Computed values

Se4SiTl2Zn (space group I-42m) was studied in HSE06, where its calculated band gap equals 0.97 eV.
Within HSE06, Ca3NF3 (space group Pm-3m) is found to have a calculated band gap of 3.37 eV.